Calculated properties

formula  symmetry  case  method  shear modulus [GPa]  Young's modulus (Y) [GPa]
intermetallic Fe₅GaAl₄  P4/mmm  no spin  r²SCAN  115  290
BaLa₂Ta₂N₆ (barium lanthanum tantalum nitride)  I4/mmm  -  r²SCAN  73  185
Sm2MnTiO6  P21/c  -  r2SCAN+U  77  201
Zr4IrGa  P4/mcc  -  r²SCAN  26  72
NaGaTe₂ (sodium gallium telluride)  I4/mcm  -  r2SCAN+rVV10  10  28
BiIn₃Te₂ (bismuth indium telluride)  I4/mmm  -  r2SCAN+rVV10  23  60
half-Heusler MgPdSb  F4̄3m  -  r²SCAN  34  90
MnV₂TeO₇  P1̄  -  r2SCAN+U  35  90